Computed values

orthorhombic BaSnS3 (Pnma), (010) face, 7.9 Å thin film / HSE06 / average nearest-neighbour interatomic distance 2.530 Å / separation of the film's two opposite outermost atomic planes 7.105 Å / shortest interatomic distance 2.329 Å
MgZnS2 (Pnma), (010) surface, 5.5 Å film / HSE06 / average nearest-neighbour interatomic distance 2.310 Å / separation of the film's two opposite outermost atomic planes 3.938 Å / shortest interatomic distance 2.203 Å
Pb3Sn2SeTe4 (I4/mmm), (100) surface, 6.7 Å film / r2SCAN / average nearest-neighbour interatomic distance 3.014 Å / separation of the film's two opposite outermost atomic planes 4.544 Å / shortest interatomic distance 2.829 Å
rhombohedral Bi2SSe2 (R3m), two-dimensional (2D) nanosheet, 2 layers thick / HSE06+D3 / average nearest-neighbour interatomic distance 2.836 Å / thickness between the outermost atoms 16.59 Å / average spacing between adjacent layers 9.755 Å
orthorhombic Pd4Ge (Cmmm), (100) face, 4.0 Å thin film / r2SCAN / average nearest-neighbour interatomic distance 2.448 Å / separation of the film's two opposite outermost atomic planes 2.052 Å / shortest interatomic distance 2.443 Å
rhombohedral FePt2Ni2 (R3m), (11-20) face, 5.3 Å thin film / r2SCAN / average nearest-neighbour interatomic distance 2.472 Å / separation of the film's two opposite outermost atomic planes 4.024 Å / shortest interatomic distance 2.374 Å
orthorhombic Ba3Pd2Ga2 (Immm), (100) face, 6.5 Å thin film / r2SCAN / average nearest-neighbour interatomic distance 2.861 Å / separation of the film's two opposite outermost atomic planes 4.655 Å / shortest interatomic distance 2.420 Å
monoclinic SnGeSe4 (P21/m), two-dimensional (2D) nanosheet, 2 layers thick / HSE06+D3 / average nearest-neighbour interatomic distance 2.582 Å / thickness between the outermost atoms 9.488 Å / average spacing between adjacent layers 6.292 Å
CoPTe (Pmn21), (100) surface, 3.6 Å film / r2SCAN / average nearest-neighbour interatomic distance 2.197 Å / separation of the film's two opposite outermost atomic planes 2.837 Å / shortest interatomic distance 2.073 Å
orthorhombic Fe2Pt3 (Fdd2), (100) face, 9.2 Å thin film / r2SCAN / average nearest-neighbour interatomic distance 2.546 Å / separation of the film's two opposite outermost atomic planes 7.038 Å / shortest interatomic distance 2.470 Å
cubic Cs2PoAt6 (Fm-3m), (111) face, 20.7 Å thin film / HSE06 / average nearest-neighbour interatomic distance 3.348 Å / separation of the film's two opposite outermost atomic planes 17.76 Å / shortest interatomic distance 3.081 Å
MgYAl (P63/mmc), (10-10) surface, 4.4 Å film / r2SCAN / average nearest-neighbour interatomic distance 2.992 Å / separation of the film's two opposite outermost atomic planes 3.347 Å / shortest interatomic distance 2.945 Å
Y3Sc2InN6 (Cmmm), (010) surface, 14.2 Å film / HSE06 / average nearest-neighbour interatomic distance 2.269 Å / separation of the film's two opposite outermost atomic planes 11.96 Å / shortest interatomic distance 2.162 Å
tetragonal MgLaYAg (P4mm), (110) face, 7.9 Å thin film / r2SCAN / average nearest-neighbour interatomic distance 3.127 Å / separation of the film's two opposite outermost atomic planes 5.405 Å / shortest interatomic distance 2.972 Å
PbSnSe2 (P4/nmm), (101) surface, 8.0 Å film / PBEsol / average nearest-neighbour interatomic distance 2.798 Å / separation of the film's two opposite outermost atomic planes 7.115 Å / shortest interatomic distance 2.761 Å
tetragonal BaMnP (P4/nmm), (100) face, 5.7 Å thin film / PBEsol / average nearest-neighbour interatomic distance 2.523 Å / separation of the film's two opposite outermost atomic planes 4.290 Å / shortest interatomic distance 2.219 Å
tetragonal HfCoSi (P4/nmm), (100) face, 9.2 Å thin film / r2SCAN / average nearest-neighbour interatomic distance 2.398 Å / separation of the film's two opposite outermost atomic planes 7.646 Å / shortest interatomic distance 2.237 Å
rhombohedral Au2AgZn4 (R-3m), (0001) face, 6.9 Å thin film / r2SCAN / average nearest-neighbour interatomic distance 2.581 Å / separation of the film's two opposite outermost atomic planes 5.142 Å / shortest interatomic distance 2.571 Å
monoclinic La2AgSi2 (C2/m), (010) face, 8.9 Å thin film / PBEsol / average nearest-neighbour interatomic distance 2.687 Å / separation of the film's two opposite outermost atomic planes 6.731 Å / shortest interatomic distance 2.372 Å
rhombohedral Zr2Nb2CN3 (R3m), (11-20) face, 6.4 Å thin film / r2SCAN / average nearest-neighbour interatomic distance 2.095 Å / separation of the film's two opposite outermost atomic planes 4.818 Å / shortest interatomic distance 1.997 Å
cubic MgAuIn (F-43m), (110) face, 9.1 Å thin film / r2SCAN / average nearest-neighbour interatomic distance 2.734 Å / separation of the film's two opposite outermost atomic planes 7.075 Å / shortest interatomic distance 2.708 Å
rutile chromium dioxide, (100) face, 8.8 Å thin film / r2SCAN / average nearest-neighbour interatomic distance 1.842 Å / separation of the film's two opposite outermost atomic planes 8.440 Å / shortest interatomic distance 1.780 Å
Fe4Ni, (10-11) film, about 8 Å thick ({733} on the underlying cubic axes), with Cu for the outermost Fe / PBEsol / average nearest-neighbour interatomic distance 2.382 Å / thickness between the outermost atoms 8.283 Å / first-neighbor distance from a substitutional site to the film's host atoms 2.421 Å
Pt2Au, (0001) slab, slab thickness ca. 14 Å, Miller indices {111} in the underlying cubic lattice, Ni substitution at the outermost Pt positions / PBEsol / average nearest-neighbour interatomic distance 2.673 Å / thickness between the outermost atoms 11.13 Å / first-neighbor distance from a substitutional site to the film's host atoms 2.617 Å
hexagonal WRu5 (P-62m), (10-10) face, 8.2 Å thin film / r2SCAN / average nearest-neighbour interatomic distance 2.626 Å / separation of the film's two opposite outermost atomic planes 6.699 Å / shortest interatomic distance 2.609 Å
orthorhombic Ti6RuCu5 (Cmm2), (010) face, 19.6 Å thin film / r2SCAN / average nearest-neighbour interatomic distance 2.523 Å / separation of the film's two opposite outermost atomic planes 17.57 Å / shortest interatomic distance 2.337 Å
cubic Sc3Sn (Pm-3m), (111) face, 10.3 Å thin film / PBEsol / average nearest-neighbour interatomic distance 3.124 Å / separation of the film's two opposite outermost atomic planes 7.729 Å / shortest interatomic distance 3.118 Å
η-AuSn4 (Ccce), (010) face, 5.9 Å thin film / r2SCAN / average nearest-neighbour interatomic distance 2.832 Å / separation of the film's two opposite outermost atomic planes 2.860 Å / shortest interatomic distance 2.832 Å
orthorhombic barium cobaltite (BaCoO3) (Cmcm), (100) face, 8.5 Å thin film / r2SCAN / average nearest-neighbour interatomic distance 1.999 Å / separation of the film's two opposite outermost atomic planes 8.290 Å / shortest interatomic distance 1.799 Å
tetragonal VRh4Pt4 (I4/mmm), (110) face, 5.8 Å thin film / r2SCAN / average nearest-neighbour interatomic distance 2.608 Å / separation of the film's two opposite outermost atomic planes 3.640 Å / shortest interatomic distance 2.572 Å
monoclinic KAlTi2O6 (C2/c), (100) face, 8.4 Å thin film / HSE06 / average nearest-neighbour interatomic distance 1.819 Å / separation of the film's two opposite outermost atomic planes 7.738 Å / shortest interatomic distance 1.660 Å
rhombohedral In6Sn (R-3), (10-10) face, 8.1 Å thin film / PBEsol / average nearest-neighbour interatomic distance 3.128 Å / separation of the film's two opposite outermost atomic planes 6.697 Å / shortest interatomic distance 3.050 Å